Simulation summary

formula	space group	theory	result
La2PtSi3	P6/mmm	r2SCAN	CIELAB lightness L* 75; color coordinate a* 0.00; b* value 2; CIELAB chroma 2
NbW5Mo6	Immm	r2SCAN	density of states at the Fermi level with spin-orbit coupling 0.43 per eV per atom